First-principles data

1. GaS, two-dimensional crystal: r2SCAN electron affinity (EA) 3.66 eV
2. (111)-oriented antifluorite K2Te surface, film thickness 14.3 Å: rSCAN electron affinity (EA) 1.28 eV
3. (11-20)-oriented GaAlAsSb surface (P3m1, No. 156), film thickness 4.2 Å: PBE electron affinity (EA) 3.72 eV
4. KYS2 (R-3m), (11-20) surface, 6.1 Å film: r2SCAN electron affinity (EA) 2.29 eV
5. beta-Ge3N4 (P63/m), (0001) surface, 7.7 Å film: HSE06@PBE electron affinity (EA) 4.75 eV
6. α-quartz SiO2 (P3221), (0001) surface, 9.1 Å film: PBEsol electron affinity (EA) 4.67 eV; vs measured: SiO2 (phase not stated): electron affinity = 0.9 eV
7. BaSbBr (Fdd2), (010) surface, 12.8 Å film: PW91 electron affinity (EA) 3.31 eV
8. WSTe (R3m, No. 160), two-dimensional crystal, N = 2 layers: r2SCAN+D3(BJ) (remark: doubtful) electron affinity (EA) 3.08 eV
9. HfS2, two-dimensional crystal: revPBE electron affinity (EA) 4.96 eV
10. (010)-oriented HfZrO4 surface (Pc, No. 7), film thickness 15.7 Å: PBE electron affinity (EA) 3.64 eV
11. alpha-Sn (Fd-3m), (111) surface, 11.3 Å film, hydrogen-capped: revPBE+D3(BJ) electron affinity (EA) 4.36 eV
12. (11-20)-oriented ScGaN2 surface (P3m1, No. 156), film thickness 10.1 Å: r2SCAN electron affinity (EA) 2.18 eV
13. BiSbSeTe2, two-dimensional crystal: PBEsol (remark: doubtful) electron affinity (EA) 3.68 eV
14. GeSSe (P3m1, No. 156), two-dimensional crystal, N = 2 layers: r2SCAN+D3(BJ) electron affinity (EA) 5.91 eV
15. MoSSe (Cm, No. 8), two-dimensional crystal, 1-layer-thick film: rev-vdW-DF2 electron affinity (EA) 4.23 eV
16. (010)-oriented CsInTe3 surface (P21/c, No. 14), film thickness 6.6 Å: PBEsol electron affinity (EA) 2.92 eV